Simulation summary

| compound | method | E_f (relative to the atom in c-Si) [eV] | site energy difference (final site minus initial site) [eV] |
|---|---|---|---|
| Si migration along the Si¹⁺–Si¹⁺–O path at the Si(110)/SiO2 interface under -0.1% strain (model A, entry 61, Si–Si = 2.31 Å, ∠Si–O–Si = 150°) | r2SCAN (VASP, relaxed) | 4.41 | -2.18 |